Calculated properties

α-cristobalite SiO2(101) with 4.9 single silanols per nm², band of the bend of OH bonded to Si (the highest in wavenumber of 6 such; one mode per cell) at the reacting site before the step Si-O-H* + HfCl4 → Si-O-HfCl3* + HCl (earlier: SiCl4 binds at O-H and loses Cl as HCl, then H2O replaces the grafted group's Cl with OH, releasing HCl (three times)), 1.6 nm² cell; rev-vdW-DF2 (remark: such values missed their lab check in r2SCAN+rVV10); harmonic normal-mode frequency 1235 cm-1